Simulation summary

Q: What does HSE06 on r2SCAN geometries give for an O atom (bonded to 3 In and 1 Zn; 4.00 Å from the defect) at an O vacancy holding one H (charge +1; as H on metal; the missing O was bonded to 2 In and 1 Ga; nearest metals Ga at 1.7 Å, In at 2.0 Å, In at 2.4 Å, Ga at 3.3 Å and Zn at 3.8 Å) in amorphous InGaZnO4 of low density (4.75 g/cm³) (remark: such values missed their lab check; a learned potential made the glass)?
A: The ¹⁷O quadrupole coupling constant (C_Q) is 0.67 MHz.